Simulation summary

[LDA] aluminum oxide (Al2O3) (R3m), (11-20)-oriented surface, 7.6 Å thick: CBM depth below vacuum = 3.88 eV; vs experimental value: Al2O3 (phase not stated): electron affinity 1.92 eV
[GGA-PBE] Ga3P2Sb (P3m1), (11-20) surface, 7.9 Å film: CBM depth below vacuum = 4.06 eV
[HSE06@PBE] In3Ga2P3As2 (Cm), (010) surface, 8.3 Å film: CBM depth below vacuum = 3.72 eV
[MS2] sodium aluminum germanide (NaAlGe) (P4/nmm), (100)-oriented surface, 8.4 Å thick: CBM depth below vacuum = 3.21 eV
[PBE0@PBE] indium gallium selenide (InGaSe2) (P3m1), two-dimensional crystal, number of layers: 3 (remark: doubtful): CBM depth below vacuum = 3.86 eV
[GGA-PBE] scheelite-type WCaO4(001), 5.8 Å thick: CBM depth below vacuum = 3.26 eV
[WC] CSi7(11-20) (P3m1), 7.3 Å thick: CBM depth below vacuum = 4.41 eV
[HSE] GaInSSe, substitutional Pb impurity at the In site in a sheet, 1 of 9 replaced (remark: doubtful): CBM depth below vacuum = 4.57 eV